Computed values

Within transition-state theory with Eckart tunneling on r²SCAN-D4//ωB97X-D3(BJ), the gas-phase protolysis Rh(C2H4)2Cp + HI → Rh(C2H4)2I + CpH (remark: the same calculation in ωB97M-V missed its lab check on rates) is found to have a log10 of the high-pressure-limit rate constant (cm³ molecule⁻¹ s⁻¹) at 100 °C of -20.9, a log10 of the high-pressure-limit rate constant (cm³ molecule⁻¹ s⁻¹) at 200 °C of -19.4, a log10 of the high-pressure-limit rate constant (cm³ molecule⁻¹ s⁻¹) at 300 °C of -18.5 and a log10 of the high-pressure-limit rate constant (cm³ molecule⁻¹ s⁻¹) at 400 °C of -17.8. An In atom (in C4H10In; bonded to 2 C, and to 2 O of the surface) of reacted InEt3 (split into C4H10In (on O) and C2H5 (on In)) on bare, unpassivated amorphous InGaZnO4 (adsorbate coverage of 0.86 per nm²) was studied in PBEsol ΔSCF on r²SCAN+rVV10 geometries (remark: not checked against measurements; one small patch, and a learned potential made the glass; other products may be lower), where its core-level In 3d5/2 binding-energy shift (relative to In bonded to 3 C in gaseous InEt3) equals -0.08 eV.